DFT results

perturbation theory (r2SCAN) run on Cd4TeS3 [I-42m, no. 121], temperature: 300, bands: hse06, carriers: electrons, doping: 19 finished: high-frequency dielectric constant ε_∞ used in the AMSET calculation = 6.1
r2SCAN, from the optical spectrum run on ThOs2Si2 [I4/mmm, no. 139], wavelength: 800, thickness: 10 finished: free-carrier plasma frequency ω_p = 4.34 eV